Simulation summary

At the RPBE//rev-vdW-DF2 level, the reaction Ru(C6H6)* + O* → Ru(cyclo[CCHCHCHCHCH])* + OH* on Ru(10-11) (remark: this method puts whole depositions too far uphill) shows a surface reaction energy ΔE, each adsorbate in its own cell of 0.23 eV.
According to rev-vdW-DF2, the reaction Mo(CH2CHCH2)Cp(CO)2* + O* → Mo(CH2CHCH2)Cp(CO)* + CO2* on Mo(110) (remark: this method puts whole depositions too far uphill) has a surface reaction energy ΔE, each adsorbate in its own cell of 1.46 eV.
At the ωB97M-V//r²SCAN+rVV10 level, the reaction CF3COOH → C2HO2F3(CH3)* (in which the surface's Si-C bond parts, with what it took from the surface in brackets) on methylated amorphous SiO2 with 2.8 × 10¹⁴ Si-CH3/cm² and 1.4 × 10¹⁴ OH/cm² (SiOCH model) (lateral cell area: 1.45 nm²) (remark: not checked against measurements; one patch of a glass that a learned potential made; the slab may have a lower form) shows an adsorbed-product state energy with respect to the isolated reactants of -1.75 eV.
At the rev-vdW-DF2 level, *MoCl2 + *H → *MoCl + *HCl over Mo/N-terminated β-phase Mo2N(001) (remark: this method puts whole depositions too far uphill) shows a surface reaction energy ΔE, each adsorbate in its own cell of 2.30 eV.
At the optB88-vdW//rev-vdW-DF2 level, the elementary step CNH2* + * → CNH* + H* on Mo3Si(110) with Si termination (remark: not checked against measurements) shows a surface reaction energy ΔE, each adsorbate in its own cell of 0.47 eV.
At the HSE06-D3(BJ)//r²SCAN+rVV10 level, the reaction RuCp2 → Ru(C5H5)* + C5H5* (with further changes of bonds, opening one of the surface's Si-Si bonds; RuCp2 = bis(cyclopentadienyl)ruthenium) on H/Si(100)-(2×1) at one H per dimer atom (lateral cell area: 1.18 nm²) (remark: not checked against measurements; other bonds change too) shows an adsorbed-product state energy with respect to the isolated reactants of 1.73 eV.
At the RPBE//rev-vdW-DF2 level, bond scission in SiClF3* yielding SiF3* + Cl* on hexagonal MoSi2(10-11) terminated by Si atoms (remark: not checked against measurements) shows a surface reaction energy ΔE, each adsorbate in its own cell of -0.26 eV.